crystal	space group	case	theory	ionization potential (IP) [eV]
CBTSe	Ama2	(010) slab, outermost layer Se, subsurface 2 Ba, from the bulk band edges	r2SCAN+rVV10	3.6